Within DFT-r2SCAN, a Zn atom (bonded to 4 O; 3.26 Å from the defect) at interstitial H (charge +1; as a hydroxyl; nearest metals Zn at 2.5 Å, Zn at 2.5 Å, Ga at 2.7 Å, Zn at 2.9 Å and Zn at 3.3 Å) in non-crystalline Ga-Zn oxide of metal composition Ga:Zn = 1:5 (remark: not checked against measurements; a learned potential made the glass; without the cell's charged background, about 0.2 eV higher per unit of positive charge; with the core hole its sign may differ) is found to have an initial-state Zn 1s binding-energy shift (relative to its element's mean in the defect-free film) of -0.21 eV and an initial-state Zn 1s binding-energy shift (relative to the same atom without the defect) of 0.02 eV.